{"compound": "LiSrBr2Cl", "space_group": "Pnma", "method": "r2SCAN+U ΔSCF, scaled to measurement", "estimated lowest Eu²⁺ 4f→5d absorption energy [eV]": 3.14}
{"compound": "SrSiF6", "space_group": "P42/mcm", "method": "r2SCAN+U ΔSCF, scaled to measurement", "estimated lowest Eu²⁺ 4f→5d absorption energy [eV]": 3.51}